First-principles data

Formula  Symmetry  System  Theory  Calculated smallest direct gap [eV]
ZrS2Br2  C2/m  sheet, 3 layers  HISS  2.858